Task: estimate the RPBE on rescaled r²SCAN geometries result for a substrate-free layer, 1.98 nm thick, parallel to the (110) plane of Al2Cu (#140) (19-atomic-layer slab, both surfaces Al-terminated, unrelaxed spacing of 0.77 Å to the subsurface Cu layer, T = 300 K, transport along [1-1-1]) (remark: not checked against measurements).
Answer: ballistic Landauer conductance per unit width at μ − EF = -0.2 eV 22.9 G₀/nm, ballistic Landauer conductance per unit width at μ − EF = -0.1 eV 22.7 G₀/nm, ballistic Landauer conductance per unit width at μ − EF = +0.1 eV 22.9 G₀/nm and ballistic Landauer conductance per unit width at μ − EF = +0.2 eV 21.9 G₀/nm

Task: estimate the HSE06 ΔSCF on r²SCAN+rVV10 geometries result for a surface Al atom (bonded to 6 O; 5.5 Å below the adsorbate-free surface's top heavy atom) beside reacted XeF2 (split into Xe (with no bond to the surface) and 2 × F (on Al)) on amorphous Al2O3 with 7.2 F atoms/nm² (adsorbate coverage of 0.90 per nm²) (remark: its lab check passed, but had no case like this; one small patch, and a learned potential made the glass; the surface is metastable, as it has a lower form; other products may be lower).
Answer: Al 2p3/2 relative binding energy (substrate line set to zero) -0.30 eV

Q: What does HSE06-D3(BJ)//r²SCAN+rVV10 give for the etch step CF4(g) → CF3 (on 1 Ge) + F (on 1 Ge) (CF4 breaking its C-F bond) on adsorbate-free Ge(100)-p(2×2), buckled dimers (surface area of 1.28 nm² per cell) (remark: not checked against measurements)?
A: The activation energy from the adsorbed state is 2.06 eV, the relative energy of the transition state, with the separated reactants as zero is 1.90 eV, the Eb,rev is 3.13 eV and the effective barrier, defined as the largest rise from any state to a later state is 2.06 eV.

Task: estimate the optB88-vdW//rev-vdW-DF2 result for the reaction Ti(NH3)CpCl3* → Ti(NH3)CpCl2* + Cl* on N/Ti-terminated TiN(100) (remark: this method puts whole depositions too far uphill).
Answer: reaction energy with each species adsorbed separately 0.05 eV

Q: What does LAK on r²SCAN geometries give for a Ga atom (neighbours O at 1.80, 1.84 and 1.91 Å; nearest metal Ga at 2.77 Å; 1.78 Å from the defect) with the most spin in its sphere at an O vacancy (charge +1; the missing O was bonded to 3 Ga; nearest metals Ga at 1.7 Å, Ga at 1.8 Å, Ga at 2.3 Å, Ga at 2.7 Å and Ga at 3.4 Å) in amorphous InGaO_x (In/Ga = 1/5) (remark: a learned potential made the glass; the structure isn't a minimum in HSE06; this form is never the stable one in HSE06)?
A: The s-channel spin population in the atom's projector augmented-wave sphere is 0.072 electrons, the np↑ − np↓ within the atomic PAW sphere is 0.080 electrons and the d-orbital spin population in the atom's PAW sphere is 0.006 electrons.

Task: estimate the r²SCAN on r²SCAN+rVV10 geometries result for an F atom (bonded to Ti) of intact adsorbed TiF4 on bare NiAl(110) (coverage 1.08 per nm²).
Answer: Bader atomic charge q(F) in the electronic ground state -0.64 e, Bader charge on core-ionised F, counting the hole's positive charge 0.01 e and adsorbate Bader electron gain in the core-hole state (overstates charge transfer) 0.66

Task: estimate the rev-vdW-DF2 result for Al(C2H5)Br surface species on an Al3Ta(110) slab with aluminum termination.
Answer: d(C–C) in the adsorbate 1.54 angstrom

Task: estimate the r²SCAN+rVV10 result for the band of the umbrella of CH3 bonded to N (4 modes per cell) at the reacting site after the step Hf(NEtMe)4 → Hf(NEtMe)3* + NEtMe* on clean silicon (100) surface with p(2×2) dimer buckling (in-plane cell area of 1.2 nm²) (remark: the product may have lower forms).
Answer: portion of the band attributable to the stated motion 75 %

Q: What does LAK on r²SCAN geometries give for a Ga atom (with a share of the trapped electrons; neighbours O at 1.89, 1.96 and 1.96 Å; nearest metal Ga at 2.51 Å; 1.84 Å from the defect) at an O vacancy (charge 0; the missing O was bonded to 1 In and 2 Ga; nearest metals Ga at 1.6 Å, Ga at 1.8 Å, In at 2.3 Å, Zn at 2.9 Å and Zn at 3.0 Å) in amorphous InGaZnO4 (remark: such values missed their lab check; a learned potential made the glass)?
A: The quadrupole interaction constant C_Q of the ⁷¹Ga nucleus is -28.1 MHz and the asymmetry parameter of the nuclear quadrupole interaction is 0.44.

Q: What does r²SCAN on r²SCAN+rVV10 geometries give for a Cl atom (in Cl3Ti; bonded to Ti, and to 2 Mo of the surface; Cl-Ti 2.48 Å, Cl-surface Mo 2.61 Å) of the adsorbed product of the step TiCl4 → TiCl3* + Cl* on Mo(110) (clean surface) (adsorbate coverage of 0.89 per nm²) (remark: the product may have lower forms)?
A: The Bader atomic charge q(Cl) in the electronic ground state is -0.70 e, the Bader charge on core-ionised Cl, counting the hole's positive charge is -0.14 e and the adsorbate Bader electron gain in the core-hole state (overstates charge transfer) is 0.59.

Task: estimate the PBE0-D3(BJ)//ωB97X-D3(BJ) result for gaseous MoO2Cl(NMe2) (name: chloro(dimethylamido)dioxomolybdenum) (remark: not checked against measurements).
Answer: vertical ionization energy 9.49 eV, AIE 8.98 eV, VEA 0.65 eV, adiabatic electron affinity EA_ad 1.62 eV and first VDE of the corresponding monoanion 2.58 eV

Q: What does transition-state theory on HSE06-D3(BJ)//r²SCAN+rVV10 give for the reaction [C2H3O2]* + Ru(dmpd)2 → dmpd* + [C2H3O2]Ru(dmpd) (Ru(dmpd)2 = bis(2,4-dimethylpentadienyl)ruthenium) at a full inhibitor layer of acetic acid (bound by AcOH + OH* → C2H3O2* + H2O; 3.4 per nm²), less one molecule per cell, on amorphous SiO2 with 4.1 OH per nm² (1.45 nm² cell, gas at 10 Pa) (remark: not checked against measurements; a higher saddle may lie on the way; a lower path may exist; a spectator ligand has slipped on or left its metal; from a constrained structure, not a true saddle; one patch of a glass that a learned potential made; the slab has a lower form; with estimated vibrations)?
A: The log10(r_net / s⁻¹) per site at 150 °C, competing reactions neglected is -43.9, the log10(r_net / s⁻¹) per site at 250 °C, competing reactions neglected is -35.8 and the log10(r_net / s⁻¹) per site at 350 °C, competing reactions neglected is -30.3.

Task: estimate the a collision-limit estimate on CCSD(T)//PBE0-D3(BJ) result for the gas-phase reaction AlMe(NMe2)2 → Al(NMe2)2 + Me (remark: not checked against measurements).
Answer: upper bound on log10(k∞/s⁻¹) at 200 °C -20.7, upper bound on log10(k∞/s⁻¹) at 300 °C -14.0 and upper bound on log10(k∞/s⁻¹) at 400 °C -9.2

Q: What does DFT (r2SCAN) give for H at an interstitial site in amorphous In-Ga oxide (In:Ga = 1:2 at. ratio) (charge -1 (hydroxyl), O–Ga bond lengths 2.00 and 2.14 Å, O–In 2.32 Å, H to next O 1.59 Å) (remark: a learned potential made the glass; this method's wavenumbers just missed their lab check)?
A: The O-H stretching mode frequency (harmonic) is 3218 cm^-1, the O–H bond distance is 0.987 angstrom and the net charge on H by Bader partitioning is 0.61 e.

Task: estimate the one-shot HSE06 on r²SCAN+rVV10 orbitals and geometries result for an isolated slab with 5 metal-atom layers built from bulk P42/nmc Hf0.5Zr0.5O2 in the (101) orientation (indexed on a 3.6 × 3.6 × 5.2 Å cell, Hf and Zr in alternate planes, in-plane lattice relaxed, with areas as cut, bare) (remark: not checked against measurements; the k-mesh can miss a band edge).
Answer: electron affinity from the bulk band edge for the surface with the higher vacuum level 2.51 eV and Eea relative to the bulk conduction-band edge (face with the lower vacuum energy) 2.38 eV

Q: What does DFT (r2SCAN) give for a three-coordinated Si dangling-bond site (all three neighbours Si) near the interface of HfO2/SiO2 on a Si(001) substrate (0.4 Å into the Si from interface 1, the upper (001) face of Si against SiO2, total charge +1, reaction: Si-H + H in a bond of the channel → bare Si + H2) (remark: one path at one site in one model; only H's modes are counted; the same calculation in HSE06 missed its lab check)?
A: The ZPE correction to the forward barrier (H) is -0.061 eV, the forward-barrier shift from zero-point motion with deuterium is -0.043 eV, the change in reverse barrier height due to zero-point energy, H case is 0.001 eV, the ΔE_ZPE,rev (D) is 0.000 eV, the zero-point energy of the products minus that of the reactants, with hydrogen is -0.061 eV and the zero-point energy contribution to ΔE of reaction, with deuterium is -0.043 eV.